{"formula": "ordered AlSb0.125As0.875", "sg": "F-43m", "case": "Al-site Bi, site 16e of an ordered alloy, 4 As neighbours, ⟨d⟩ = 2.48 Å", "xc": "hybrid DFT (HSE06)", "distance between Bi and its nearest neighbor As in the +2 charge state [Å]": 2.71, "Bi dopant offset from the lattice site at q = +2 [Å]": 0.06, "distance between Bi and its nearest neighbor As in the +1 charge state [Å]": 2.75, "Bi dopant offset from the lattice site at q = +1 [Å]": 0.01, "distance between Bi and its nearest neighbor As in the 0 charge state [Å]": 2.78, "Bi dopant offset from the lattice site at q = 0 [Å]": 0.12}